Computed values

short-circuited W(110)/HfO2(001)/W(110) capacitor with a polar Pca2_1 film, 8 cation planes thick, bcc W strained to fit the film, abrupt single-domain model, polarization counted from cubic fluorite, with 1/2 O added and 1/2 H added for each outermost cation at its top interface, polarized toward the top interface; RPBE on r²SCAN+rVV10 geometries (remark: not checked against measurements; includes any change in the interface's reconstruction); energy change from the stoichiometric interface relative to O2 and H2 at 0 K, uncorrected: -3.42 eV per OH added
short-circuited Ru(0001)/ZrO2(111)/Ru(0001) capacitor with a polar Pca2_1 film, 6 cation planes thick, hcp Ru strained to fit the film, abrupt single-domain model, polarization counted from cubic fluorite, with 1/2 O added and 1/2 H added for each outermost cation at its top interface, polarized away from the top interface; PBEsol on r²SCAN+rVV10 geometries (remark: not checked against measurements; includes any change in the interface's reconstruction); energy change from the stoichiometric interface relative to O2 and H2 at 0 K, uncorrected: -2.65 eV per OH added
short-circuited Ir(111)/Hf0.5Zr0.5O2(111)/Ir(111) capacitor with the film in the ferroelectric Pca2_1 phase, 6 cation planes thick, ordered alloy, fcc Ir strained to fit the film, abrupt single-domain model, polarization counted from cubic fluorite, with 1/2 O added and 1/2 H added for each outermost cation at its top interface, polarized away from the top interface; PBEsol with a finer k-mesh on r²SCAN+rVV10 geometries (remark: not checked against measurements; includes any change in the interface's reconstruction); energy change from the stoichiometric interface relative to O2 and H2 at 0 K, uncorrected: -2.25 eV per OH added